DFT results

Formula  Symmetry  Case  lab value  Functional  Remark  Calculated band gap [eV]
B1 N1  No. 42  -3.6% biaxial (010) strain at constant perpendicular cell length  unstrained B1 N1 (hexagonal, P63/mmc): band gap 5.8 eV (298 K)  optB88-vdW  -  3.48
Pb2HfTiO6 (lead hafnium titanium oxide)  No. 99  -  -  GW (G0W0 from PBE)  -  3.54
S4 Se3 Zn7  No. 160  43% unlike-species pairs, R3m ordering  -  PBE0  -  3.31
Pb2GeSi5  Cmm2  -  -  LAK  -  0.00
Ge1 O4 Sn1  No. 65  -  -  HSE06@PBE  -  2.43
Al1 In2 N2 Sb1  No. 156  -  -  HSE06+D3(BJ)  -  0.00
Ge1 Ni4 Si3  No. 146  -3.6% biaxial (0001) strain at constant perpendicular cell length  -  DFT-PBEsol  -  0.00
Ba2CaWS6 (barium calcium tungsten sulfide)  No. 87  under biaxial strain of +1% in the (100) plane  -  rSCAN  -  0.31
pyrite-type SiO2  -  external pressure of 8 GPa  SiO2 (phase not stated) at ambient pressure: band gap 9.0 eV (indirect)  HSE06@PBE  -  6.42
Cu4PdNiSn2 intermetallic  No. 25  under biaxial strain of -1% in the (001) plane  -  DFT-r2SCAN  -  0.00
H1 Na1 O1  No. 160  strained +0.75% in shear between [0001] and [11-20]  -  mBJ  -  6.95
Ge1 Te1  -  nanosheet  -  DFT-HSE06  -  0.88
cubic CsPbBr3  -  under biaxial strain of +3% in the (111) plane  -  HSE06@PBE  -  1.90
Si1 Sn1  No. 186  ε_[1-100] = -1%, uniaxial  -  DFT-PBEsol  doubtful: the gap is so narrow that the bands may be crossed or inverted  0.12
Al1 As1 Bi3 Ga2 In1  No. 8  lattice parameters set to Ga2AlInAsSb3 values  -  DFT-PBEsol  -  0.00
Zn3P2 (zinc phosphide)  No. 224  -  Zn3P2 (tetragonal, P42/nmc): band gap 1.5 eV (direct)  PBE+rVV10L  -  0.00
famatinite Ga3AlAs4  -  ε_[100] = +3%, uniaxial  Ga0.75Al0.25As (alloy, F-43m): band gap 1.81 eV (film, 300 K, direct, reflectivity)  rev-vdW-DF2  -  0.49
Hf2ZrO6 (hafnium zirconium oxide)  No. 164  external pressure of 5 GPa  -  RPBE  -  3.59
MgZnIn4N4F4  F-43m  -  -  DFT-PBEsol  -  0.00
TiSiC2  P-4m2  -  -  DFT (LDA)  -  0.30
FeCoSn2  P6/mmm  +1.2% biaxial strain in the (0001) plane  -  DFT-PBE  -  0.00
CoNiSi4  R-3m  -  -  optB86b-vdW  -  0.00
Al3 As1 In5 P7  No. 8  under biaxial strain of +1.5% in the (001) plane  -  PBE0@PBE  -  2.59
ZnSn3O4 (zinc tin oxide)  No. 99  -  -  HSE06@PBE  -  1.52
Ca2ZrTiO6 (calcium zirconium titanium oxide)  No. 123  -  -  r2SCAN+rVV10  -  2.08
HfZrO4 (hafnium zirconium oxide)  No. 59  under biaxial strain of -3% in the (001) plane  -  DFT (LDA)  -  4.31
Sr2ZrSnO6 (strontium zirconium tin oxide)  No. 25  lattice parameters set to Ca2ZrSnO6 values  -  HSE06@PBE  -  4.54
CuPt-ordered Ga2PAs  R3m  -2% uniaxial strain along [11-20]  unstrained GaP0.5As0.5 (alloy, F-43m): band gap 2.05 eV  PBE0@PBE  -  2.10
TaVO5 (tantalum vanadium oxide)  No. 6  -  -  GW (G0W0 from PBE)  -  2.06
S3 Se1 Sn2  No. 156  external pressure of 0.5 GPa  -  PBEsol+D3  -  0.51
Fe2 S2 Se1  -  nanosheet  -  DFT-HSE06  not the ground state  0.00
GaN (gallium nitride)  -  -  band gap 3.44 eV (2H, direct)  HSE06@PBE  -  3.20